First-principles data

| Compound | System | Method | Remark | Result |
|---|---|---|---|---|
| decomposition of chemisorbed or physisorbed CH3CNCH2 to surface-bound CH2CNCH2 and H on Al/Rh-terminated RhAl(110) | - | harmonic transition-state theory on rev-vdW-DF2 | this method missed its lab check on barriers | decadic logarithm of the forward rate coefficient in s⁻¹ at 200 °C 7.6; decadic logarithm of the forward rate coefficient in s⁻¹ at 300 °C 8.5; decadic logarithm of the forward rate coefficient in s⁻¹ at 400 °C 9.1; log₁₀(k_−1/s⁻¹), reverse step, per site with θ = 1 for each reacting adsorbate, T = 300 °C 6.2 |
| Ta(CH3CH(CH2)CH3)I4* → Ta(CH3C(CH2)CH3)I4* + H* on the Al-terminated Al3Ta(110) surface | - | harmonic transition-state theory on RPBE//rev-vdW-DF2 | - | decadic logarithm of the forward rate coefficient in s⁻¹ at 200 °C 0.2; decadic logarithm of the forward rate coefficient in s⁻¹ at 300 °C 2.5; decadic logarithm of the forward rate coefficient in s⁻¹ at 400 °C 4.2; log₁₀(k_−1/s⁻¹), reverse step, per site with θ = 1 for each reacting adsorbate, T = 300 °C 8.8 |
| the reaction MoOCl3* → MoCl3* + O* on Mo(110) | - | harmonic transition-state theory on rev-vdW-DF2 | this method missed its lab check on barriers; it probably has a faster way to split; further bonds break past the saddle | decadic logarithm of the forward rate coefficient in s⁻¹ at 200 °C 6.6; decadic logarithm of the forward rate coefficient in s⁻¹ at 300 °C 7.6; decadic logarithm of the forward rate coefficient in s⁻¹ at 400 °C 8.4; log₁₀(k_−1/s⁻¹), reverse step, per site with θ = 1 for each reacting adsorbate, T = 300 °C 8.7; reactive sticking coefficient at 300 °C (log10) 0.0 |
| SiHCl2* dissociation to SiHCl* + Cl* over Si-terminated HfSi(210) (lattice constants b < c < a) | - | harmonic transition-state theory on RPBE//rev-vdW-DF2 | - | decadic logarithm of the forward rate coefficient in s⁻¹ at 200 °C 11.7; decadic logarithm of the forward rate coefficient in s⁻¹ at 300 °C 11.9; decadic logarithm of the forward rate coefficient in s⁻¹ at 400 °C 12.1; log₁₀(k_−1/s⁻¹), reverse step, per site with θ = 1 for each reacting adsorbate, T = 300 °C 7.9 |
| step CH3CH2OH* + F* → CH3CH2O* + HF* on Ir(111) with a preadsorbed F coverage of 11.6 nm⁻² | A = 1.03 nm² | harmonic transition-state theory on rev-vdW-DF2 | this method missed its lab check on clean surfaces' barriers; only an estimate, as no saddle converged; may be too fast, as any rise to the separated fragments isn't counted | log10 of the forward rate coefficient in s⁻¹ per surface site at 200 °C, for unit coverages of the reactants 10.5; log10 of the forward rate coefficient in s⁻¹ per surface site at 300 °C, for unit coverages of the reactants 11.0; log10 of the forward rate coefficient in s⁻¹ per surface site at 400 °C, for unit coverages of the reactants 11.3 |
| elementary step cyclo[CCCH2CH2CHCHCH2CH]* → cyclo[CCCH2CH2CCHCH2CH]* + H* on the Rh(211) surface | - | harmonic transition-state theory on rev-vdW-DF2 | this method missed its lab check on barriers | decadic logarithm of the forward rate coefficient in s⁻¹ at 200 °C 6.7; decadic logarithm of the forward rate coefficient in s⁻¹ at 300 °C 7.9; decadic logarithm of the forward rate coefficient in s⁻¹ at 400 °C 8.7; log₁₀(k_−1/s⁻¹), reverse step, per site with θ = 1 for each reacting adsorbate, T = 300 °C 9.0 |
| reaction Ru(C2H5)Cp(CO)2* → RuCp(CO)2* + C2H5* on Ru(10-11) | - | harmonic transition-state theory on r²SCAN+rVV10//rev-vdW-DF2 | the same calculation in rev-vdW-DF2 missed its lab check on barriers; further bonds break past the saddle | decadic logarithm of the forward rate coefficient in s⁻¹ at 200 °C 6.5; decadic logarithm of the forward rate coefficient in s⁻¹ at 300 °C 7.8; decadic logarithm of the forward rate coefficient in s⁻¹ at 400 °C 8.7; log₁₀(k_−1/s⁻¹), reverse step, per site with θ = 1 for each reacting adsorbate, T = 300 °C -7.6; reactive sticking coefficient at 300 °C (log10) 0.0 |
| reaction Mo((CH3)3CN)2(N(CH3)2)(NH)* → Mo((CH3)3CN)2(N(CH3)2)N* + H* on Mo/N-terminated β-Mo2N(001) | - | harmonic transition-state theory on r²SCAN+rVV10//rev-vdW-DF2 | the same calculation in rev-vdW-DF2 missed its lab check on barriers; the program warned about an electronic state | decadic logarithm of the forward rate coefficient in s⁻¹ at 200 °C 1.0; decadic logarithm of the forward rate coefficient in s⁻¹ at 300 °C 3.1; decadic logarithm of the forward rate coefficient in s⁻¹ at 400 °C 4.6; log₁₀(k_−1/s⁻¹), reverse step, per site with θ = 1 for each reacting adsorbate, T = 300 °C 2.8 |
| Ni–Cl bond cleavage NiCl* → Ni* + Cl* on the Ni/Si-terminated (111) face of NiSi | - | harmonic transition-state theory on optB88-vdW//rev-vdW-DF2 | the same calculation in rev-vdW-DF2 missed its lab check on barriers; the saddle has no imaginary mode on a rigid slab; the surface itself rearranges; the barrier may be too low, as DFT didn't follow the whole path | decadic logarithm of the forward rate coefficient in s⁻¹ at 200 °C 6.0; decadic logarithm of the forward rate coefficient in s⁻¹ at 300 °C 7.2; decadic logarithm of the forward rate coefficient in s⁻¹ at 400 °C 8.0; log₁₀(k_−1/s⁻¹), reverse step, per site with θ = 1 for each reacting adsorbate, T = 300 °C 5.5 |
| the reaction Co(tmeda)Cl2* + SiI3* → Co(tmeda)Cl* + SiClI3* on Co/Si-terminated CoSi(100) | tmeda: tetramethylethylenediamine | harmonic transition-state theory on rev-vdW-DF2 | this method missed its lab check on barriers; close to its periodic image, so may depend on the cell's size; the barrier may be too low, as DFT didn't follow the whole path; the barrier may be far too high, as the path may not begin at the reactant's lowest pose | log10 of the forward rate coefficient in s⁻¹ per surface site at 200 °C, for unit coverages of the reactants -6.3; log10 of the forward rate coefficient in s⁻¹ per surface site at 300 °C, for unit coverages of the reactants -2.7; log10 of the forward rate coefficient in s⁻¹ per surface site at 400 °C, for unit coverages of the reactants -0.3 |
| the reaction Ni(acac)2* → Ni(CH3C(O)CHC(CH2)O)(acac)* + H* on Si-terminated NiSi2(111) | acac: acetylacetonate | harmonic transition-state theory on RPBE//rev-vdW-DF2 | a lower path, on which other bonds change too, may exist; the barrier may be too low, as DFT didn't follow the whole path; the reactant is unbound in this method, so this means little | decadic logarithm of the forward rate coefficient in s⁻¹ at 200 °C -7.3; decadic logarithm of the forward rate coefficient in s⁻¹ at 300 °C -4.2; decadic logarithm of the forward rate coefficient in s⁻¹ at 400 °C -2.1 |
| the reaction CHC* → CH* + C* on Cu(111) | - | harmonic transition-state theory on optB88-vdW//rev-vdW-DF2 | the same calculation in rev-vdW-DF2 missed its lab check on barriers; the saddle has no imaginary mode on a rigid slab | decadic logarithm of the forward rate coefficient in s⁻¹ at 200 °C -16.8; decadic logarithm of the forward rate coefficient in s⁻¹ at 300 °C -11.7; decadic logarithm of the forward rate coefficient in s⁻¹ at 400 °C -8.1; log₁₀(k_−1/s⁻¹), reverse step, per site with θ = 1 for each reacting adsorbate, T = 300 °C 10.1 |
| Si3H8* + F* -> SiH3SiH2SiH2* + HF* step on the Si-terminated C54-TiSi2(111) slab | - | harmonic transition-state theory on RPBE//rev-vdW-DF2 | - | log10 of the forward rate coefficient in s⁻¹ per surface site at 200 °C, for unit coverages of the reactants -3.1; log10 of the forward rate coefficient in s⁻¹ per surface site at 300 °C, for unit coverages of the reactants -0.3; log10 of the forward rate coefficient in s⁻¹ per surface site at 400 °C, for unit coverages of the reactants 1.6; log₁₀(k_−1/s⁻¹), reverse step, per site with θ = 1 for each reacting adsorbate, T = 300 °C 5.6 |
| the reaction Ta(NH2)Br* → Ta(NH2)* + Br* on N-terminated ε-TaN(10-11) | - | harmonic transition-state theory on RPBE//rev-vdW-DF2 | - | decadic logarithm of the forward rate coefficient in s⁻¹ at 200 °C 6.3; decadic logarithm of the forward rate coefficient in s⁻¹ at 300 °C 7.5; decadic logarithm of the forward rate coefficient in s⁻¹ at 400 °C 8.4; log₁₀(k_−1/s⁻¹), reverse step, per site with θ = 1 for each reacting adsorbate, T = 300 °C 10.9 |
| H-transfer step from adsorbed CH3NH2 to the Ni(111) surface, CH3NH2* → CH2NH2* + H* | - | harmonic transition-state theory on RPBE//rev-vdW-DF2 | - | decadic logarithm of the forward rate coefficient in s⁻¹ at 200 °C 1.6; decadic logarithm of the forward rate coefficient in s⁻¹ at 300 °C 3.5; decadic logarithm of the forward rate coefficient in s⁻¹ at 400 °C 4.8; log₁₀(k_−1/s⁻¹), reverse step, per site with θ = 1 for each reacting adsorbate, T = 300 °C 6.4; reactive sticking coefficient at 300 °C (log10) -9.7 |
| reaction HBr* → Br* + H* on Si-terminated TiSi(210) (axes b < c < a) | - | harmonic transition-state theory on RPBE//rev-vdW-DF2 | the saddle is mainly another motion than the bond's breaking | decadic logarithm of the forward rate coefficient in s⁻¹ at 200 °C 12.8; decadic logarithm of the forward rate coefficient in s⁻¹ at 300 °C 12.9; decadic logarithm of the forward rate coefficient in s⁻¹ at 400 °C 12.9; log₁₀(k_−1/s⁻¹), reverse step, per site with θ = 1 for each reacting adsorbate, T = 300 °C 3.3; reactive sticking coefficient at 300 °C (log10) -1.3 |
| splitting of chemisorbed SiHCl2 into adsorbed SiHCl and a chlorine adatom on Si-terminated MoSi2(112) with the tetragonal structure | - | harmonic transition-state theory on RPBE//rev-vdW-DF2 | no saddle, as the path falls straight to the products | decadic logarithm of the forward rate coefficient in s⁻¹ at 200 °C 8.4; decadic logarithm of the forward rate coefficient in s⁻¹ at 300 °C 9.1; decadic logarithm of the forward rate coefficient in s⁻¹ at 400 °C 9.6; log₁₀(k_−1/s⁻¹), reverse step, per site with θ = 1 for each reacting adsorbate, T = 300 °C 6.9 |
| H-transfer step from adsorbed CH3N(CH)CHCN(CH3)CH3 to the Co(0001) surface, CH3N(CH)CHCN(CH3)CH3* → CH3N(CH)CHCN(CH2)CH3* + H* | - | harmonic transition-state theory on RPBE//rev-vdW-DF2 | - | decadic logarithm of the forward rate coefficient in s⁻¹ at 200 °C 3.9; decadic logarithm of the forward rate coefficient in s⁻¹ at 300 °C 5.5; decadic logarithm of the forward rate coefficient in s⁻¹ at 400 °C 6.6; log₁₀(k_−1/s⁻¹), reverse step, per site with θ = 1 for each reacting adsorbate, T = 300 °C 5.5 |
| loss of fluorine from Al(N(CH3)2)3F* to form Al(N(CH3)2)3* and F* on aluminum-terminated RuAl(100) | - | harmonic transition-state theory on optB88-vdW//rev-vdW-DF2 | the same calculation in rev-vdW-DF2 missed its lab check on barriers | decadic logarithm of the forward rate coefficient in s⁻¹ at 200 °C 8.5; decadic logarithm of the forward rate coefficient in s⁻¹ at 300 °C 9.4; decadic logarithm of the forward rate coefficient in s⁻¹ at 400 °C 10.0; log₁₀(k_−1/s⁻¹), reverse step, per site with θ = 1 for each reacting adsorbate, T = 300 °C 9.6 |
| Cl-transfer step from adsorbed BCl2 to the W(110) surface, BCl2* → BCl* + Cl* | - | harmonic transition-state theory on rev-vdW-DF2 | this method missed its lab check on barriers | decadic logarithm of the forward rate coefficient in s⁻¹ at 200 °C 12.4; decadic logarithm of the forward rate coefficient in s⁻¹ at 300 °C 12.5; decadic logarithm of the forward rate coefficient in s⁻¹ at 400 °C 12.6; log₁₀(k_−1/s⁻¹), reverse step, per site with θ = 1 for each reacting adsorbate, T = 300 °C 1.8 |
| decomposition of chemisorbed or physisorbed CH2CHC to surface-bound CHCHC and H on Al/Sc-terminated Al3Sc(111) | - | harmonic transition-state theory on r²SCAN+rVV10//rev-vdW-DF2 | the same calculation in rev-vdW-DF2 missed its lab check on barriers | decadic logarithm of the forward rate coefficient in s⁻¹ at 200 °C 7.9; decadic logarithm of the forward rate coefficient in s⁻¹ at 300 °C 8.8; decadic logarithm of the forward rate coefficient in s⁻¹ at 400 °C 9.4; log₁₀(k_−1/s⁻¹), reverse step, per site with θ = 1 for each reacting adsorbate, T = 300 °C 6.2 |
| the reaction Pt(MeCp)(CH3)* → Pt(CH3)* + (MeCp)* on Pt(111) | - | harmonic transition-state theory on optB88-vdW//rev-vdW-DF2 | the same calculation in rev-vdW-DF2 missed its lab check on barriers | decadic logarithm of the forward rate coefficient in s⁻¹ at 200 °C 8.1; decadic logarithm of the forward rate coefficient in s⁻¹ at 300 °C 9.0; decadic logarithm of the forward rate coefficient in s⁻¹ at 400 °C 9.7; log₁₀(k_−1/s⁻¹), reverse step, per site with θ = 1 for each reacting adsorbate, T = 300 °C 7.9 |
| reaction of Al(N(CH3)2)3* with TiCl4* to form Al(N(CH3)2)3Cl* and TiCl3* on Al-terminated Al3Ti(110) | - | harmonic transition-state theory on RPBE//rev-vdW-DF2 | - | log10 of the forward rate coefficient in s⁻¹ per surface site at 200 °C, for unit coverages of the reactants 0.0; log10 of the forward rate coefficient in s⁻¹ per surface site at 300 °C, for unit coverages of the reactants 2.4; log10 of the forward rate coefficient in s⁻¹ per surface site at 400 °C, for unit coverages of the reactants 4.0; log₁₀(k_−1/s⁻¹), reverse step, per site with θ = 1 for each reacting adsorbate, T = 300 °C 8.3 |
| SiFN(CH3)2(a) → SiN(CH3)2(a) + F(a) on the Si-terminated (10-12) face of TaSi2 | - | harmonic transition-state theory on RPBE//rev-vdW-DF2 | - | decadic logarithm of the forward rate coefficient in s⁻¹ at 200 °C 5.4; decadic logarithm of the forward rate coefficient in s⁻¹ at 300 °C 6.9; decadic logarithm of the forward rate coefficient in s⁻¹ at 400 °C 8.0; log₁₀(k_−1/s⁻¹), reverse step, per site with θ = 1 for each reacting adsorbate, T = 300 °C 4.5 |
| decomposition of chemisorbed or physisorbed CH3CHCH to surface-bound CH2CHCH and H on Al/Ir-terminated IrAl(110) | - | harmonic transition-state theory on RPBE//rev-vdW-DF2 | - | decadic logarithm of the forward rate coefficient in s⁻¹ at 200 °C 2.9; decadic logarithm of the forward rate coefficient in s⁻¹ at 300 °C 4.6; decadic logarithm of the forward rate coefficient in s⁻¹ at 400 °C 5.9; log₁₀(k_−1/s⁻¹), reverse step, per site with θ = 1 for each reacting adsorbate, T = 300 °C 5.0 |
| CH2OH(a) → HCHO(a) + H(a) on the Si-terminated (10-12) face of NbSi2 | - | harmonic transition-state theory on RPBE//rev-vdW-DF2 | - | decadic logarithm of the forward rate coefficient in s⁻¹ at 200 °C 5.4; decadic logarithm of the forward rate coefficient in s⁻¹ at 300 °C 6.7; decadic logarithm of the forward rate coefficient in s⁻¹ at 400 °C 7.6 |
| reaction Cu(acac)2* → Cu(acac)* + acac* on Al-terminated θ-CuAl2(001) precovered with 2.7 C2H5 per nm² | 1.83 nm² cell, acac: acetylacetonate | harmonic transition-state theory on optB88-vdW//rev-vdW-DF2 | the same calculation in rev-vdW-DF2 missed its lab check on clean surfaces' barriers; the surface itself rearranges; a bond is so stretched that an adsorbate may be little more than its pieces; it may split as it lands; the saddle has no imaginary mode on a rigid slab; may be too fast, as any rise to the separated fragments isn't counted | decadic logarithm of the forward rate coefficient in s⁻¹ at 200 °C 9.1; decadic logarithm of the forward rate coefficient in s⁻¹ at 300 °C 9.6; decadic logarithm of the forward rate coefficient in s⁻¹ at 400 °C 10.0 |
| reaction Co(iPr-amd)2* → Co(CH3CH(CH3)NC(CH2)NCH(CH3)CH3)(iPr-amd)* + H* on Si-terminated CoSi2(111) precovered with 5.4 Cl per nm² | 1.49 nm² cell, iPr-amd: N,N'-diisopropylacetamidinate | harmonic transition-state theory on rev-vdW-DF2 | this method missed its lab check on clean surfaces' barriers; includes a transfer of charge that depends on the cell, and is probably overstated; may be too fast, as any rise to the separated fragments isn't counted | decadic logarithm of the forward rate coefficient in s⁻¹ at 200 °C -1.6; decadic logarithm of the forward rate coefficient in s⁻¹ at 300 °C 0.7; decadic logarithm of the forward rate coefficient in s⁻¹ at 400 °C 2.4 |
| reaction SiHI3* → SiHI2* + I* on Si-terminated ZrSi2(021) (axes c < a < b) | - | harmonic transition-state theory on r²SCAN+rVV10//rev-vdW-DF2 | the same calculation in rev-vdW-DF2 missed its lab check on barriers; no saddle, as the path falls straight to the products | decadic logarithm of the forward rate coefficient in s⁻¹ at 200 °C 11.4; decadic logarithm of the forward rate coefficient in s⁻¹ at 300 °C 11.6; decadic logarithm of the forward rate coefficient in s⁻¹ at 400 °C 11.7; log₁₀(k_−1/s⁻¹), reverse step, per site with θ = 1 for each reacting adsorbate, T = 300 °C -5.9; reactive sticking coefficient at 300 °C (log10) -0.2 |
| decomposition of chemisorbed or physisorbed Ti(NH)F3 to surface-bound Ti(NH)F2 and F on N/Ti-terminated TiN(100) | - | harmonic transition-state theory on RPBE//rev-vdW-DF2 | - | decadic logarithm of the forward rate coefficient in s⁻¹ at 200 °C -0.5; decadic logarithm of the forward rate coefficient in s⁻¹ at 300 °C 2.0; decadic logarithm of the forward rate coefficient in s⁻¹ at 400 °C 3.8; log₁₀(k_−1/s⁻¹), reverse step, per site with θ = 1 for each reacting adsorbate, T = 300 °C 4.5 |
| elementary step Mo(CO)4* + * → Mo(CO)3* + CO* on Si-terminated Mo5Si3(110) | - | harmonic transition-state theory on RPBE//rev-vdW-DF2 | - | decadic logarithm of the forward rate coefficient in s⁻¹ at 200 °C 11.9; decadic logarithm of the forward rate coefficient in s⁻¹ at 300 °C 12.1; decadic logarithm of the forward rate coefficient in s⁻¹ at 400 °C 12.2; log₁₀(k_−1/s⁻¹), reverse step, per site with θ = 1 for each reacting adsorbate, T = 300 °C 5.1 |